Calculated properties

Task: estimate the TM result for the (100) surface of LaSeO3F [P-1] (9.2 Å film) (remark: doubtful: it includes the strain energy of another functional's geometry).
Answer: surface energy γ 0.40 J m⁻²

Q: What does LDA give for the (001) surface of Pd4Al [P213] (6.6 Å film)?
A: The work function is 4.95 eV.

Task: estimate the PBEsol result for a film with its surfaces parallel to the (11$\bar{2}$0) planes of AuBa$_{3}$ (thickness ≈ 14 Å, Ag substituted for the outermost Au).
Answer: mean density of states in a window of roughly ±0.2 eV centred on E$_{F}$ 1.279 states/eV per atom

Task: estimate the HSEsol result for the (110) surface of Sc2NiAl [P4/mmm] (6.8 Å film).
Answer: calculated energy gap 0.00 eV

Q: What does r2SCAN give for the (11$\bar{2}$0) surface of Bi$_{2}$PtSe [R$\bar{3}$m, no. 166] (5.9 Å thick film)?
A: The mean density of states in a window of roughly ±0.2 eV centred on E$_{F}$ is 0.496 states/eV per atom.

Task: estimate the HISS result for BiLaTe$_{2}$Y$_{2}$ [C2/m, no. 12].
Answer: calculated energy gap 0.00 eV

Task: estimate the rSCAN result for a neutral vacancy on the Hf sublattice in Al$_{4}$HfTa [F$\bar{4}$3m, no. 216] (48-atom simulation cell, with respect to the elemental phases) (remark: doubtful: it includes the strain energy of another functional's geometry).
Answer: energy of formation 2.71 eV

Task: estimate the vdW-DF result for a neutral vacancy on the Ir sublattice in BBaIr$_{2}$P [I4mm, no. 107] (simulation box of 25 atoms).
Answer: mean density of states in a window of roughly ±0.4 eV centred on E$_{F}$ 0.371 states/eV per atom